Fe2SnP (space group Pmmn) by r²SCAN -> d_NN(Fe–P) 2.22 angstrom, d_NN(Fe–Sn) 2.73 angstrom
cubic Nb6CoRu (space group No. 200) by r²SCAN -> smallest niobium–niobium separation d_min 2.55 angstrom, d_NN(Nb–Co) 2.86 angstrom, d_NN(Nb–Ru) 2.86 angstrom
monoclinic V3CoRh6 (space group No. 11) by r²SCAN -> d_NN(Co–Rh) 2.54 angstrom, d_NN(V–Rh) 2.57 angstrom, smallest rhodium–rhodium separation d_min 2.63 angstrom
orthorhombic Zr2PdN (space group No. 63) by r²SCAN -> d_NN(Zr–N) 2.25 angstrom, smallest palladium–palladium separation d_min 2.73 angstrom
tetragonal YPt3Si (space group No. 107) by r²SCAN -> d_NN(Pt–Si) 2.26 angstrom, d_NN(Y–Pt) 2.97 angstrom
monoclinic RbTl5Br6 (space group No. 12) by r²SCAN+rVV10 -> d_NN(Tl–Br) 3.29 angstrom, d_NN(Rb–Br) 3.35 angstrom
orthorhombic SrCo4In6 (space group No. 42) by r²SCAN -> smallest cobalt–cobalt separation d_min 2.36 angstrom, d_NN(Co–In) 2.57 angstrom, d_NN(Sr–In) 3.32 angstrom
tetragonal Sr2Pd6As5 (space group No. 139) by r²SCAN -> d_NN(Pd–As) 2.53 angstrom, smallest arsenic–arsenic separation d_min 2.54 angstrom, d_NN(Sr–As) 3.31 angstrom
rhombohedral Cs2Rb2ZnP2 (space group No. 166) by r²SCAN+rVV10 -> d_NN(Zn–P) 2.19 angstrom, d_NN(Rb–P) 3.54 angstrom, d_NN(Cs–P) 3.56 angstrom
K2MnBr5 (space group I4mm) by r²SCAN+U+rVV10 -> d_NN(Mn–Br) 2.48 angstrom, d_NN(K–Br) 3.50 angstrom
Sc3Hf2Al3 (space group Immm) by r²SCAN -> d_NN(Hf–Al) 2.88 angstrom, d_NN(Sc–Al) 2.91 angstrom
rhombohedral Hf2Pd3Cu3 (space group No. 155) by r²SCAN -> d_NN(Pd–Cu) 2.49 angstrom, d_NN(Hf–Cu) 2.71 angstrom